Calculated properties

| formula | space group | system | theory | remark | result |
|---|---|---|---|---|---|
| Ba2AgSb | Fm-3m | -1.5% biaxial strain in the (001) plane | optB88-vdW | - | energy relative to the unstrained structure 3.650 meV/atom; ⟨σ_∥⟩ (tension positive) -1.071 GPa |
| Sc2Zn2CP2 | P-6m2 | -3.6% biaxial strain in the (0001) plane, other dimensions held | PW91 | doubtful: it includes the strain energy of another functional's geometry | energy relative to the unstrained structure 33.50 meV/atom |
| Fe6GaSn | P4/mmm, No. 123 | sheared by +1.5% between the [100] and [001] axes | SevenNet-0 (machine-learned potential) | - | energy relative to the unstrained structure 0.768 meV/atom; τ_shear 1.256 GPa |
| AuHgPb8 | C222 | +3% biaxial strain in the (010) plane | LAK | doubtful: it includes the strain energy of another functional's geometry | energy relative to the unstrained structure -9.507 meV/atom |
| Zr3GeO8 | I-42m, No. 121 | +0.8% (001) biaxial strain | DFT-PBEsol | - | energy relative to the unstrained structure 1.921 meV/atom; ⟨σ_∥⟩ (tension positive) 3.881 GPa |
| NiO | R-3m, No. 166 | +2% (0001) biaxial strain | rigid-ion Morse (force field) | - | energy relative to the unstrained structure 8.373 meV/atom; ⟨σ_∥⟩ (tension positive) 7.099 GPa |
| ordered Sn0.125Si0.875C | P3m1, No. 156 | uniaxially strained by +3% along [11-20], zero transverse strain | SevenNet-l3i5 (machine-learned potential) | - | energy relative to the unstrained structure 11.47 meV/atom; uniaxial stress (tension positive) 10.79 GPa |
| La5Sn3 | P6_3/mcm, No. 193 | +1% (10-10) biaxial strain | MACE-MPA-0 (machine-learned potential) | - | energy relative to the unstrained structure 1.032 meV/atom; ⟨σ_∥⟩ (tension positive) 0.546 GPa |